DFT results

According to DFT-r2SCAN, ScFe3Ge2 [P6/mmm, hexagonal] has an imaginary part of the interband dielectric function at 3 eV of 12 and an imaginary part of the interband dielectric function at 5 eV of 9.7.

At the DFT-r2SCAN level, Sr2CuAu4Ga3 [P-4m2, tetragonal] shows an imaginary part of the interband dielectric function at 3 eV of 6.1 and an imaginary part of the interband dielectric function at 5 eV of 5.8.

At the DFT-r2SCAN level, Ba2Pt6ZnSi [R-3m, rhombohedral] shows an imaginary part of the interband dielectric function at 3 eV of 13 and an imaginary part of the interband dielectric function at 5 eV of 5.6.

According to DFT-r2SCAN, Mg6AlS8 [Fm-3m, cubic] has an imaginary part of the interband dielectric function at 3 eV of 0.10 and an imaginary part of the interband dielectric function at 5 eV of 0.16.

According to DFT-r2SCAN, BaPdPtAl2 [P4/nmm, tetragonal] has an imaginary part of the interband dielectric function at 0.5 eV of 64, an imaginary part of the interband dielectric function at 0.75 eV of 40, an imaginary part of the interband dielectric function at 1 eV of 35, an imaginary part of the interband dielectric function at 1.25 eV of 31, an imaginary part of the interband dielectric function at 1.5 eV of 21 and an imaginary part of the interband dielectric function at 2 eV of 12.

At the DFT-r2SCAN level, Ni2RhGa [P4/mmm, tetragonal] shows an imaginary part of the interband dielectric function at 0.5 eV of 54, an imaginary part of the interband dielectric function at 0.75 eV of 39, an imaginary part of the interband dielectric function at 1 eV of 42, an imaginary part of the interband dielectric function at 1.25 eV of 32, an imaginary part of the interband dielectric function at 1.5 eV of 25 and an imaginary part of the interband dielectric function at 2 eV of 22.

At the r2SCAN+rVV10 level, KGaSb [Pmmn] shows an imaginary part of the interband dielectric function at 0.5 eV of 0.32, an imaginary part of the interband dielectric function at 0.75 eV of 0.76, an imaginary part of the interband dielectric function at 1 eV of 0.43, an imaginary part of the interband dielectric function at 1.25 eV of 0.76, an imaginary part of the interband dielectric function at 1.5 eV of 2.7 and an imaginary part of the interband dielectric function at 2 eV of 14.

At the DFT-r2SCAN level, Ca2Ir2P [C2/c] shows an imaginary part of the interband dielectric function at 3 eV of 10 and an imaginary part of the interband dielectric function at 5 eV of 6.8.

According to DFT-r2SCAN, Sc4PtCu2Zn [R-3m, rhombohedral] has an imaginary part of the interband dielectric function at 0.5 eV of 90, an imaginary part of the interband dielectric function at 0.75 eV of 44, an imaginary part of the interband dielectric function at 1 eV of 23, an imaginary part of the interband dielectric function at 1.25 eV of 15, an imaginary part of the interband dielectric function at 1.5 eV of 12 and an imaginary part of the interband dielectric function at 2 eV of 8.6.

According to DFT-r2SCAN, KCdIn6 [P4/mmm, tetragonal] has an imaginary part of the interband dielectric function at 0.5 eV of 106, an imaginary part of the interband dielectric function at 0.75 eV of 73, an imaginary part of the interband dielectric function at 1 eV of 45, an imaginary part of the interband dielectric function at 1.25 eV of 30, an imaginary part of the interband dielectric function at 1.5 eV of 27 and an imaginary part of the interband dielectric function at 2 eV of 18.

At the r2SCAN+rVV10 level, LaY2Se3 [P-3m1, trigonal] shows an imaginary part of the interband dielectric function at 3 eV of 1.4 and an imaginary part of the interband dielectric function at 5 eV of 6.4.

According to r2SCAN+rVV10, Ba2ScTaSe6 [R-3m, rhombohedral] has an imaginary part of the interband dielectric function at 3 eV of 5.7 and an imaginary part of the interband dielectric function at 5 eV of 6.8.

According to DFT-r2SCAN, Ca2Au2In [P4/mbm, tetragonal] has an imaginary part of the interband dielectric function at 3 eV of 5.3 and an imaginary part of the interband dielectric function at 5 eV of 4.4.

At the DFT-r2SCAN level, Sc4OsCu2Ga [R-3m] shows an imaginary part of the interband dielectric function at 0.5 eV of 91, an imaginary part of the interband dielectric function at 0.75 eV of 49, an imaginary part of the interband dielectric function at 1 eV of 24, an imaginary part of the interband dielectric function at 1.25 eV of 12, an imaginary part of the interband dielectric function at 1.5 eV of 8.9 and an imaginary part of the interband dielectric function at 2 eV of 11.

According to DFT-r2SCAN, SrRu2Ga3 [Cmcm, orthorhombic] has an imaginary part of the interband dielectric function at 0.5 eV of 71, an imaginary part of the interband dielectric function at 0.75 eV of 50, an imaginary part of the interband dielectric function at 1 eV of 34, an imaginary part of the interband dielectric function at 1.25 eV of 25, an imaginary part of the interband dielectric function at 1.5 eV of 19 and an imaginary part of the interband dielectric function at 2 eV of 10.

At the DFT-r2SCAN level, Sr2ZnGa3 [Cm, monoclinic] shows an imaginary part of the interband dielectric function at 3 eV of 18 and an imaginary part of the interband dielectric function at 5 eV of 4.2.

At the DFT-r2SCAN level, YMgPt6 [P4/mmm, tetragonal] shows an imaginary part of the interband dielectric function at 3 eV of 14 and an imaginary part of the interband dielectric function at 5 eV of 8.3.

At the DFT-r2SCAN level, Ho2Cu2In [P4/mbm, tetragonal] shows an imaginary part of the interband dielectric function at 3 eV of 12 and an imaginary part of the interband dielectric function at 5 eV of 5.8.

At the DFT-r2SCAN level, W2CoRh [I4/mmm, tetragonal] shows an imaginary part of the interband dielectric function at 0.5 eV of 53, an imaginary part of the interband dielectric function at 0.75 eV of 52, an imaginary part of the interband dielectric function at 1 eV of 47, an imaginary part of the interband dielectric function at 1.25 eV of 46, an imaginary part of the interband dielectric function at 1.5 eV of 46 and an imaginary part of the interband dielectric function at 2 eV of 37.

At the DFT-r2SCAN level, La8PdZn2 [C2/m, monoclinic] shows an imaginary part of the interband dielectric function at 3 eV of 9.0 and an imaginary part of the interband dielectric function at 5 eV of 4.9.

According to DFT-r2SCAN, V4C2P [Cmcm, orthorhombic] has an imaginary part of the interband dielectric function at 0.5 eV of 92, an imaginary part of the interband dielectric function at 0.75 eV of 54, an imaginary part of the interband dielectric function at 1 eV of 47, an imaginary part of the interband dielectric function at 1.25 eV of 42, an imaginary part of the interband dielectric function at 1.5 eV of 39 and an imaginary part of the interband dielectric function at 2 eV of 21.

According to DFT-r2SCAN, Sr2Rh2Zn3 [C2/m, monoclinic] has an imaginary part of the interband dielectric function at 0.5 eV of 90, an imaginary part of the interband dielectric function at 0.75 eV of 50, an imaginary part of the interband dielectric function at 1 eV of 26, an imaginary part of the interband dielectric function at 1.25 eV of 20, an imaginary part of the interband dielectric function at 1.5 eV of 16 and an imaginary part of the interband dielectric function at 2 eV of 11.

According to r2SCAN+U, Sr2MnScO6 [Fm-3m, cubic] has an imaginary part of the interband dielectric function at 3 eV of 0.34 and an imaginary part of the interband dielectric function at 5 eV of 4.1.

At the DFT-r2SCAN level, Mg2Pd2Au7 [Immm, orthorhombic] shows an imaginary part of the interband dielectric function at 0.5 eV of 68, an imaginary part of the interband dielectric function at 0.75 eV of 30, an imaginary part of the interband dielectric function at 1 eV of 29, an imaginary part of the interband dielectric function at 1.25 eV of 29, an imaginary part of the interband dielectric function at 1.5 eV of 20 and an imaginary part of the interband dielectric function at 2 eV of 14.